DFT results

We ran r2SCAN on HSE06 geometries on Au_Si in 4H-SiC (4H polytype, charge 0, spin 3/2, on the hexagonal site of Si, about C3v symmetry, nucleus: Si with 4 C at 1.86 to 1.88 Å, 3.11 Å from the atom with the most spin, mean of 3 alike) (remark: the isotropic part lacks core polarization) and found that its ²⁹Si Fermi contact term is 2.74 MHz and its ²⁹Si dipolar hyperfine coupling T (A∥ = a_iso + 2T) is -0.26 MHz.

We ran r2SCAN on HSE06 geometries on In on Si's site next to Pt on Si's site in diamond cubic Si (space group Fd-3m) (charge 0, spin 1/2, about Cs symmetry, nucleus: Si with 4 Si at 2.34 to 2.36 Å, 6.13 Å from the atom with the most spin, mean of 2 alike) (remark: the isotropic part lacks core polarization) and found that its ²⁹Si Fermi contact term is -25.0 MHz and its ²⁹Si dipolar hyperfine coupling T (A∥ = a_iso + 2T) is -4.76 MHz.